Calculated properties

At the LDA level, TlHF₂ (R3̄m) shows a volume of 17.5 Å³/atom.
At the BEEF-vdW level, WSeS (Imm2) (remark: doubtful: it includes the strain energy of another functional's geometry) shows an energy relative to the C2/m order with 65% unlike pairs of 0.853 meV/atom.
At the HSE06 level, the barium osmium fluoride BaOsF₆ (R3̄m) (10 GPa) shows a volume of 13.2 Å³/atom.
At the r²SCAN level, Mg₂Ge₂P₃As (C2) (remark: doubtful) shows a mean electron effective mass of 0.40 m_e.
According to PBEsol, GaAl4As5 (I-4m2) has a bulk modulus of 72 GPa.
According to RPA@r2SCAN, the zirconium boride ZrB₁₂ (Fm3̄m) has a formation energy of -0.22 eV/atom.
At the PBEsol level, GaAlSTeSe (P1) (-0.5% (100) biaxial strain) shows a hole mass (harmonic mean over directions) of 0.518 m_e, a median energy of the optical transitions of 4.771 eV, an energy relative to the unstrained cell of 0.410 meV/atom and a mean in-plane stress, positive in tension of -0.374 GPa.
At the MACE-MPA-0 (machine-learned potential) level, PbGe5 (P21/m) (remark: without LO-TO splitting) shows a highest zone-center phonon frequency of 249 cm-1.
At the SevenNet-l3i5 (machine-learned potential) level, SrAsF (Cmcm) (remark: doubtful: it relaxed to a cell whose proportions differ from the given one's by over 8%; without LO-TO splitting) shows a highest zone-center phonon frequency of 246 cm-1.
According to vdW-DF-C09, VAu₃ intermetallic (Pm3̄m) (cell parameters taken from VRh₃) has an elastic constant C12 of 465.6 GPa, an elastic constant C44 of 123.2 GPa, a largest spin moment on one atom of 2.595 μB and a Poisson's ratio (Hill average) of 0.451.
According to PBEsol, Ba₃Sn₂GeF₁₈ (R32) has a mean electron effective mass of 0.81 m_e.
At the PBEsol level, Sc₃Mn₂IrSnGe₂ (Amm2) (+1.5% uniaxial strain parallel to [010]) shows a density of states within about 0.2 eV of the Fermi level of 0.726 states/eV per atom, a spin polarisation near the Fermi level of -29.01 %, a largest spin moment on one atom of 2.671 μB, an energy relative to the unstrained cell of 1.348 meV/atom and a uniaxial stress, positive in tension of 1.595 GPa.
According to PBEsol, In₄BNAs₄ (R3m) has a volume of 22.4 Å³/atom.
According to HSE06, the scandium selenide Sc₂Se₃ (Immm) has a volume of 34.0 Å³/atom.
According to r2SCAN+D3(BJ), C₂H₆Hg (P2₁/c) has a mean electron effective mass of 0.85 m_e.
According to PBEsol, the strontium lanthanum tungsten oxide Sr₂LaWO₆ (C2/m) (+1% (001) biaxial strain) has a density of states within about 0.2 eV of the Fermi level of 0.427 states/eV per atom, an energy relative to the unstrained cell of 1.244 meV/atom and a mean in-plane stress, positive in tension of 1.457 GPa.